When MgZrRh (P4/nmm, No. 129) is calculated with PET-OMAD-S (machine-learned potential), the polycrystalline shear modulus in the Voigt-Reuss-Hill approximation is 47.35 GPa, the Young's modulus E in the Hill approximation is 118.3 GPa, the elastic tensor component C11 is 146.1 GPa, the elastic tensor component C12 is 82.42 GPa, the elastic tensor component C13 is 50.16 GPa and the elastic tensor component C33 is 89.42 GPa.
We ran DFT (PBEsol) on a V4SiSb2(101) slab (I4/mcm, No. 140) (4.2-Å-thick slab) and found that its DOS near EF (about ±0.2 eV) is 0.900 states/eV per atom.
When B5P2AsSb2 (C2) is calculated with PET-MAD-S 1.6 (machine-learned potential), the volume per atom is 14 Å^3/atom.
We ran DFT (PBEsol) on the (10-11) surface of Rh3Al4 (R-3m) (10.7 Å film) and found that its work function is 4.2 eV.
We ran PET-OMat-S (machine-learned potential) on a Zr(Ti) center in TiBi4 (C2/c, No. 15) (substitution level 1/6) and found that its ΔE_sub is -0.1 eV.
We ran HSE06 hybrid DFT on an AuCuSi(110) slab (F-43m, No. 216) (10.1-Å-thick slab) (remark: doubtful) and found that its DOS near EF (about ±0.2 eV) is 0.327 states/eV per atom.
We ran HSE06 hybrid DFT on a SrIr2CuGa4(11-20) slab (R-3m, No. 166) (10.6-Å-thick slab) and found that its computed bandgap energy is 0.0 eV.
When the (010) surface of WMoGeSi3 (Cmcm) (11.9 Å film) is calculated with HSE06 hybrid DFT (remark: doubtful: it includes the strain energy of another functional's geometry), the surface energy per unit area is 2.4 J m⁻².
When the (10-10) surface of Ca3Pd2In3Ge (P-62m) (19.7 Å film) is calculated with HSE12s, the DOS near EF (about ±0.2 eV) is 0.303 states/eV per atom.
When a MgPb3S2Se2(10-10) slab (R-3m, No. 166) (5.9-Å-thick slab) is calculated with DFT-LDA (remark: doubtful: it includes the strain energy of another functional's geometry), the surface energy per unit area is 0.6 J m⁻².
When an Y5PtTe4(110) slab (I4/mmm, No. 139) (8.9-Å-thick slab) is calculated with DFT (PBEsol), the surface energy per unit area is 0.6 J m⁻².
When a neutral Ga interstitial in In3GaPSb3 (R3m) (32-atom cell, from the pure elements) is calculated with PET-MAD-S 1.6 (machine-learned potential), the E_f is 1.5 eV.
When CeAgCd2 (Fm-3m, No. 225) is calculated with PET-OMat-S (machine-learned potential), the volume per atom is 24 Å^3/atom.
We ran SCAN on C15 YbIr2 and found that its formation enthalpy is -0.8 eV/atom.
When an Ag(Sr) center in strontium stannate (R-3c, No. 167) (x_Ag = 25%) is calculated with DD-PBE0, the total spin moment per cell is 1 Bohr magnetons.
We ran r2SCAN meta-GGA on S substituting for I in CaMn2I6 (P-31m) (1 in 18) and found that its total spin moment per cell is 29 Bohr magnetons and its largest on-site spin moment is 4.635 Bohr magnetons.
When the (001) surface of CaZnO2 (Pnma) (5.3 Å film) is calculated with HSE06 hybrid DFT, the electron affinity (EA) is 2.6 eV.
We ran HSE06 hybrid DFT on a neutral V(F) center (site 1 of 2) in CsH4AlO2F4 (C2/c, No. 15) (24-atom supercell) (remark: doubtful: a label or description may not fit the structure that was computed) and found that its computed maximum bandgap in the neighbourhood of the Fermi energy is 5.962 eV and its computed energy separation between the highest filled and lowest empty states is 1.143 eV.
We ran r²SCAN+D3(BJ)-ATM on a neutral V(O) center (site 1 of 2) in ScAuOSe (P2_1, No. 4) (32-atom supercell, referenced to the pure elements) (remark: doubtful: it includes the strain energy of another functional's geometry) and found that its E_f is 6.2 eV.
We ran DFT (PBEsol) on a (11-20) slab of SrBiO3 (approximately 12 Å thick, indexed in the ordered unit cell, with S on the outermost O sites) and found that its ionization potential (IP) is 6.3 eV.
When Al5GaTe6 (Cm) is calculated with r²SCAN+rVV10, the mh* (harmonic average over directions) is 0.337 mₑ.
We ran r²SCAN+SOC on an Y2ScRh3(100) slab (Cmmm, No. 65) (9.4-Å-thick slab) (remark: doubtful) and found that its DOS near EF (about ±0.2 eV) is 0.592 states/eV per atom.
When a Zn(Hg) center (site 2 of 2) in CdHg2Se3 (Cc, No. 9) (substitution level 1/12) is calculated with r2SCAN meta-GGA, the computed energy separation between the highest filled and lowest empty states is 0.000 eV.
We ran r²SCAN-L on a neutral N(i) center in LaPdTl (P31m, No. 157) (27-atom supercell) and found that its DOS near EF (about ±0.4 eV) is 0.646 states/eV per atom.